LDA gives FeSi (space group Pm-3m) (+1% biaxial strain in the (111) plane) a volume of 10.1 Å³/atom.
GGA-PBEsol predicts that Ta2WGe2 (space group P4/mbm, tetragonal) (-3% biaxial strain parallel to (001)) has a volume of 15.5 Å³/atom.